We ran HISS on N on O's site in amorphous InGaZnO4 (cooled at 270 K/ps) (at an O site originally bonded to Zn at 1.87 Å, Zn at 1.98 Å, In at 2.08 Å, In at 2.22 Å) (remark: a learned potential made the glass; not checked against measurements, and a related check on crystals missed; one site in one model; includes a lasting rearrangement of the glass) and found that its (+/-) defect level below the bottom of the conduction band is 1.24 eV and its (+/-) defect level above the top of the valence band is 1.95 eV. We ran r2SCAN+rVV10//rev-vdW-DF2 on SiHF3* → SiF3* + H* on Ru/Si-terminated RuSi(110) with the CsCl structure (remark: the same calculation in rev-vdW-DF2 missed its lab check; a pose with a barely broken bond is lower; the path may rise further; it probably has a faster way to split; only an estimate, as no saddle converged) and found that its activation energy from the adsorbed reactant is 0.06 eV. We ran ωB97M-V//ωB97X-D3(BJ) on the gas-phase dissociation GaMe2Cl⁻ → GaMeCl⁻ + CH3 (remark: not checked against measurements) and found that its dissociation energy (T = 0 K) is 1.69 eV. We ran HSE06 on r2SCAN geometries on 4H-SiC (P63mc) with B on 6.25% of the Si sites (3.0×10²¹ cm⁻³) (periodic array of neutral dopants, site beside 4 C (hexagonal), at the undoped r2SCAN lattice, site symmetry 3m, no spin-orbit coupling) (remark: this method missed its lab check; another form is close in energy, and other methods may prefer it) and found that its m_opt (pristine host, rigid-band model, equal hole density) is 1.09 m₀ and its unscreened plasma energy of the undoped host in the rigid-band approximation at the same hole concentration is 1.96 eV.